CaAlSi2 [P-3m1, No. 164] by r²SCAN -> mean Bader basin volume (Ca) 14.3 Å³, mean Bader basin volume (Al) 7.8 Å³, mean Bader basin volume (Si) 31.1 Å³
Sc2CS [R-3m, No. 166] by r²SCAN -> mean Bader basin volume (Sc) 9.8 Å³, mean Bader basin volume (C) 18.1 Å³, mean Bader basin volume (S) 23.4 Å³
TlMnBr3 [Pnma, No. 62] by r2SCAN+U+rVV10 -> mean Bader basin volume (Tl) 29.6 Å³, mean Bader basin volume (Mn) 12.3 Å³, mean Bader basin volume (Br) 33.2 Å³
Rb12Au6O [R-3, No. 148] by r²SCAN -> mean Bader basin volume (Rb) 37.4 Å³, mean Bader basin volume (Au) 62.3 Å³, mean Bader basin volume (O) 23.1 Å³
Y2Co3CuGe4 [P-4m2, No. 115] by r²SCAN -> mean Bader basin volume (Y) 14.9 Å³, mean Bader basin volume (Co) 14.5 Å³, mean Bader basin volume (Cu) 14.4 Å³, mean Bader basin volume (Ge) 17.9 Å³
PuAs [Fm-3m, No. 225] by r2SCAN+rVV10 -> mean Bader basin volume (Pu) 21.9 Å³, mean Bader basin volume (As) 30.1 Å³
SrRh2PdGa4 [R-3m, No. 166] by r²SCAN -> mean Bader basin volume (Sr) 20.4 Å³, mean Bader basin volume (Rh) 20.7 Å³, mean Bader basin volume (Pd) 15.7 Å³, mean Bader basin volume (Ga) 16.8 Å³
CsLiSi2O5 [P21, No. 4] by r²SCAN -> mean Bader basin volume (Cs) 32.6 Å³, mean Bader basin volume (Li) 3.2 Å³, mean Bader basin volume (Si) 2.8 Å³, mean Bader basin volume (O) 17.4 Å³
KPrP4O12 [C2/c, No. 15] by r²SCAN -> mean Bader basin volume (K) 21.1 Å³, mean Bader basin volume (Pr) 16.6 Å³, mean Bader basin volume (P) 2.9 Å³, mean Bader basin volume (O) 16.6 Å³
RbYNiS3 [P21/m, No. 11] by r2SCAN+rVV10 -> mean Bader basin volume (Rb) 27.0 Å³, mean Bader basin volume (Y) 14.3 Å³, mean Bader basin volume (Ni) 12.2 Å³, mean Bader basin volume (S) 31.3 Å³
Rb4LiCd3F12 [Im-3m, No. 229] by r²SCAN -> mean Bader basin volume (Rb) 24.5 Å³, mean Bader basin volume (Li) 3.5 Å³, mean Bader basin volume (Cd) 13.0 Å³, mean Bader basin volume (F) 15.3 Å³
Mg5Ag [P-62m] by r²SCAN -> mean Bader basin volume (Mg) 10.1 Å³, mean Bader basin volume (Ag) 51.2 Å³
In2NbCl4F2 [C2/m] by r2SCAN+rVV10 -> mean Bader basin volume (In) 28.2 Å³, mean Bader basin volume (Nb) 11.4 Å³, mean Bader basin volume (Cl) 27.7 Å³, mean Bader basin volume (F) 15.4 Å³
Re6CoPd [P-6m2, No. 187] by r²SCAN -> mean Bader basin volume (Re) 14.6 Å³, mean Bader basin volume (Co) 11.0 Å³, mean Bader basin volume (Pd) 14.0 Å³
Ag3Fe2Br8 [C2/m, No. 12] by r2SCAN+U+rVV10 -> mean Bader basin volume (Ag) 19.3 Å³, mean Bader basin volume (Fe) 14.0 Å³, mean Bader basin volume (Br) 33.4 Å³
VRh2Cu [Fm-3m] by r²SCAN -> mean Bader basin volume (V) 9.1 Å³, mean Bader basin volume (Rh) 16.1 Å³, mean Bader basin volume (Cu) 10.6 Å³
SrZnSbI [R-3m, No. 166] by r2SCAN+rVV10 -> mean Bader basin volume (Sr) 20.1 Å³, mean Bader basin volume (Zn) 18.2 Å³, mean Bader basin volume (Sb) 39.8 Å³, mean Bader basin volume (I) 53.7 Å³
Ca3Pt2Zn2P4 [P-3m1, No. 164] by r²SCAN -> mean Bader basin volume (Ca) 13.3 Å³, mean Bader basin volume (Pt) 25.3 Å³, mean Bader basin volume (Zn) 14.1 Å³, mean Bader basin volume (P) 24.1 Å³
laurionite-type Sr(OH)I by r²SCAN -> mean Bader basin volume (Sr) 19.3 Å³, mean Bader basin volume (O) 17.5 Å³, mean Bader basin volume (H) 3.1 Å³, mean Bader basin volume (I) 49.4 Å³
defect chalcopyrite ZnGa2Se4 by r²SCAN -> mean Bader basin volume (Zn) 14.8 Å³, mean Bader basin volume (Ga) 14.6 Å³, mean Bader basin volume (Se) 31.4 Å³
YbPdH3 [Pm-3m, No. 221] by r²SCAN -> mean Bader basin volume (Yb) 15.7 Å³, mean Bader basin volume (Pd) 18.2 Å³, mean Bader basin volume (H) 5.5 Å³
Mg2Pd8Se [Immm, No. 71] by r²SCAN -> mean Bader basin volume (Mg) 5.4 Å³, mean Bader basin volume (Pd) 18.5 Å³, mean Bader basin volume (Se) 15.1 Å³
Sr2MnO3Br [P4/nmm, No. 129] by r2SCAN+U+rVV10 -> mean Bader basin volume (Sr) 16.5 Å³, mean Bader basin volume (Mn) 8.4 Å³, mean Bader basin volume (O) 13.8 Å³, mean Bader basin volume (Br) 33.7 Å³
Ba14Ir3Au6 [P3m1] by r²SCAN -> mean Bader basin volume (Ba) 34.0 Å³, mean Bader basin volume (Ir) 44.3 Å³, mean Bader basin volume (Au) 46.9 Å³
Eu3Ga4Ge6 [C2/m, No. 12] by r²SCAN -> mean Bader basin volume (Eu) 20.2 Å³, mean Bader basin volume (Ga) 19.2 Å³, mean Bader basin volume (Ge) 24.4 Å³
Nb12Sn3Bi [Pmmm, No. 47] by r²SCAN -> mean Bader basin volume (Nb) 17.5 Å³, mean Bader basin volume (Sn) 22.2 Å³, mean Bader basin volume (Bi) 24.3 Å³
PdGaCrO6 [P42nm, No. 102] by r²SCAN -> mean Bader basin volume (Pd) 10.6 Å³, mean Bader basin volume (Ga) 6.8 Å³, mean Bader basin volume (Cr) 6.4 Å³, mean Bader basin volume (O) 10.9 Å³
K2Ta3WO12 [R-3m] by r²SCAN -> mean Bader basin volume (K) 24.7 Å³, mean Bader basin volume (Ta) 8.9 Å³, mean Bader basin volume (W) 8.5 Å³, mean Bader basin volume (O) 16.0 Å³
LaHBrF [R-3m, No. 166] by r2SCAN+rVV10 -> mean Bader basin volume (La) 18.8 Å³, mean Bader basin volume (H) 8.9 Å³, mean Bader basin volume (Br) 36.1 Å³, mean Bader basin volume (F) 12.3 Å³
Ta2NiGa3 [P63/mmc] by r²SCAN -> mean Bader basin volume (Ta) 16.2 Å³, mean Bader basin volume (Ni) 13.1 Å³, mean Bader basin volume (Ga) 13.6 Å³
PaOAt3 [C2/m, No. 12] by r2SCAN+rVV10 -> mean Bader basin volume (Pa) 19.2 Å³, mean Bader basin volume (O) 13.1 Å³, mean Bader basin volume (At) 50.1 Å³
Sr6Si2NF [Fm-3m, No. 225] by r2SCAN+rVV10 -> mean Bader basin volume (Sr) 20.6 Å³, mean Bader basin volume (Si) 53.2 Å³, mean Bader basin volume (N) 17.8 Å³, mean Bader basin volume (F) 14.0 Å³